Calculated properties

With DFT-r2SCAN, we obtain for Ho$_{3}$Pd$_{8}$Sb$_{4}$ (holmium palladium antimonide) (Fm$\bar{3}$m, No. 225) a density of 10.69 g/cm3, a formation energy with respect to competing phases of 33 meV per atom and a total density of states (TDOS) at E$_{F}$ of 0.57 per eV per atom.
With DFT-r2SCAN, we obtain for Hf$_{5}$Te (hafnium telluride) (C2/m, No. 12) (spin-unpolarized) a density of 12.74 g/cm3, an energy of cohesion of 5.84 eV per atom and a total density of states (TDOS) at E$_{F}$ of 0.637 per eV per atom.
Calculations on Ba$_{2}$CdAs$_{2}$ (barium cadmium arsenide) (Cmc2$_{1}$, No. 36) with r²SCAN+rVV10 yield a density of 5.53 g/cm3, a formation energy with respect to competing phases of -60 meV per atom and an energy of cohesion of 3.54 eV per atom.
With r²SCAN+rVV10, we obtain for PbNbTe6 (C2/m) a density of 7.09 g/cm3, a formation energy with respect to competing phases of 123 meV per atom, an energy of cohesion of 3.35 eV per atom and a total density of states (TDOS) at E$_{F}$ of 0.48 per eV per atom.
With DFT-r2SCAN, we obtain for Ba2Y2O5 (Pbam) a density of 5.47 g/cm3, a formation energy with respect to competing phases of 51 meV per atom and an energy of cohesion of 6.30 eV per atom.
Calculations on BaMgO$_{6}$SrW (F$\bar{4}$3m, No. 216) with DFT-r2SCAN yield a density of 6.83 g/cm3, a formation energy with respect to competing phases of 10 meV per atom and an energy of cohesion of 6.05 eV per atom.
Calculations on the Sc-Sn compound Sc$_{5}$Sn$_{4}$ (Pnma, No. 62) with DFT-r2SCAN yield a density of 5.44 g/cm3, a formation energy with respect to competing phases of 3 meV per atom, an energy of cohesion of 4.42 eV per atom and a total density of states (TDOS) at E$_{F}$ of 0.50 per eV per atom.
With DFT-r2SCAN, we obtain for Mg3BN3 (P63/mmc) a density of 2.42 g/cm3, a formation energy with respect to competing phases of 12 meV per atom and an energy of cohesion of 4.71 eV per atom. Experiment gives it a density of 2.39 g/cm³ (hexagonal, Mg3BN3(I), low-pressure phase).
Calculations on Tb$_{3}$Co$_{2}$Ge$_{4}$ (terbium cobalt germanide) (C2/m, No. 12) with DFT-r2SCAN yield a density of 8.34 g/cm3 and a total density of states (TDOS) at E$_{F}$ of 0.403 per eV per atom.
With DFT-r2SCAN, we obtain for Ac3Cu (Cmcm) a density of 8.44 g/cm3 and an energy of cohesion of 3.66 eV per atom.
Calculations on CaNiIn2 (Cmcm) with DFT-r2SCAN yield a density of 6.49 g/cm3, a formation energy with respect to competing phases of 4 meV per atom, an energy of cohesion of 3.32 eV per atom and a total density of states (TDOS) at E$_{F}$ of 0.46 per eV per atom.
With DFT-r2SCAN, we obtain for Ti2Si2O7 (C2/m) a density of 3.61 g/cm3, a formation energy with respect to competing phases of 37 meV per atom and an energy of cohesion of 6.54 eV per atom.
Calculations on CHf$_{8}$N$_{15}$Zr$_{8}$ (R3m, No. 160) (spin-unpolarized) with DFT-r2SCAN yield a density of 10.38 g/cm3, an energy of cohesion of 7.37 eV per atom and a total density of states (TDOS) at E$_{F}$ of 0.277 per eV per atom.
With DFT-r2SCAN, we obtain for TlNi$_{3}$Se$_{3}$ (thallium nickel selenide) (R$\bar{3}$, No. 148) a density of 6.98 g/cm3, a formation energy with respect to competing phases of 46 meV per atom, an energy of cohesion of 3.67 eV per atom and a total density of states (TDOS) at E$_{F}$ of 0.57 per eV per atom.
Calculations on paraelectric lithium niobate with DFT-r2SCAN yield a density of 4.62 g/cm3, a formation energy with respect to competing phases of 32 meV per atom and an energy of cohesion of 6.07 eV per atom. As measured, LiNbO3 (point group 3m, R3c) has a density of 4.7 g/cm³ (single crystal).
With r²SCAN0, we obtain for Lu$_{8}$Y$_{7}$ScO$_{24}$ (lutetium yttrium scandium oxide) (P$\bar{3}$m1, No. 164) a density of 7.09 g/cm3 and a formation energy with respect to competing phases of 107 meV per atom.
With DFT-r2SCAN, we obtain for GaLaO$_{6}$Te (P$\bar{3}$1c, No. 163) a density of 5.96 g/cm3 and an energy of cohesion of 5.14 eV per atom.
With DFT-r2SCAN, we obtain for ZrFe10Si2 (Immm) a density of 7.24 g/cm3, a formation energy with respect to competing phases of 36 meV per atom, an energy of cohesion of 4.95 eV per atom and a total density of states (TDOS) at E$_{F}$ of 0.54 per eV per atom.
With DFT-r2SCAN, we obtain for Y$_{2}$ReC$_{2}$ (yttrium rhenium carbide) (Pnma, No. 62) a density of 7.75 g/cm3, a formation energy with respect to competing phases of -52 meV per atom, an energy of cohesion of 6.72 eV per atom and a total density of states (TDOS) at E$_{F}$ of 0.38 per eV per atom.
With DFT-r2SCAN, we obtain for CSc$_{4}$Se$_{3}$ (R$\bar{3}$m, No. 166) a density of 4.87 g/cm3, an energy of cohesion of 5.48 eV per atom and a total density of states (TDOS) at E$_{F}$ of 0.395 per eV per atom.
Calculations on Sr2FeO3 (Immm) with DFT-r2SCAN yield a density of 5.18 g/cm3, a formation energy with respect to competing phases of 36 meV per atom and an energy of cohesion of 5.29 eV per atom.
Calculations on the Y-Mn-Co compound Y$_{2}$MnCo$_{2}$ (Immm, No. 71) with DFT-r2SCAN yield a density of 6.18 g/cm3, a formation energy with respect to competing phases of 59 meV per atom, an energy of cohesion of 4.26 eV per atom and a total density of states (TDOS) at E$_{F}$ of 0.50 per eV per atom.
With DFT-r2SCAN, we obtain for MgRuB (Pnma) a density of 6.27 g/cm3, a formation energy with respect to competing phases of 125 meV per atom, an energy of cohesion of 4.90 eV per atom and a total density of states (TDOS) at E$_{F}$ of 0.39 per eV per atom.
With DFT-r2SCAN, we obtain for ScAl$_{2}$Si (scandium aluminum silicide) (P4/mmm, No. 123) a density of 3.21 g/cm3, a formation energy with respect to competing phases of 93 meV per atom, an energy of cohesion of 4.35 eV per atom and a total density of states (TDOS) at E$_{F}$ of 0.35 per eV per atom.